C15 TaCo2 [Fd-3m], platinum on the tantalum site, 1 in 8 | r²SCAN | substitution energy: -1.13 eV
CaBi2ZrO6 [R3], Sn substituting for Bi (site 2 of 2), 1 in 8 | DFT-LDA (remark: doubtful: it includes the strain energy of another functional's geometry) | substitution energy: 0.34 eV